Computed values

Formula & Symmetry & System & Theory & N(E) within ~0.4 eV of E_F [states/eV per atom] & Configurational energy relative to the ordered Imma structure containing 46% unlike pairs [meV per atom] \\
\hline
MgAg₂TeSe₄ & Imma, no. 74 & Imma chemical order, 62% hetero-pairs & r2SCAN meta-GGA & 0.391 & 10.79 \\